Computed values

Calculations on monoclinic ZnGePAs (space group No. 9) with r2SCAN yield an incompressibility of 78 GPa. With r2SCAN, we obtain for orthorhombic Ga4Al3As7 (space group No. 44) a computed largest energy gap near the Fermi level of 1.478 eV and a computed energy separation between the highest filled and lowest empty states of 1.478 eV.